[r2SCAN+rVV10] H/Si(110) at a coverage of one H on every top-layer Si atom, etch step (*Si)(*SiH)2Si• + IF5(g) → (*Si)(*SiH)2SiF + IF4(g) (the dangling bond taking F from IF5), simulation cell of 1.25 nm² (remark: this method missed its lab check on barriers; a state is metallic, and so sensitive to the k-mesh; semilocal DFT tends to lower or remove radicals' barriers): reverse activation energy relative to the adsorbed products = 2.10 eV, maximum energy increase from any state to any later state along the reaction path, counting desorption = 0.52 eV